DFT results

## SbB2N3 (Amm2)
rev-vdW-DF2 results
energy of formation: -0.27 eV per atom

## MnFeNi6 (P4/mmm)
GGA-PBE results
remark: doubtful: it includes the strain energy of another functional's geometry
energy of formation: -0.09 eV per atom

## CaCuNiP2 (I-4m2)
r²SCAN results
remark: doubtful: it includes the strain energy of another functional's geometry
energy of formation: -0.79 eV per atom

## CrHfN3Nb (I4mm)
LAK results
remark: doubtful: it includes the strain energy of another functional's geometry
energy of formation: -1.19 eV per atom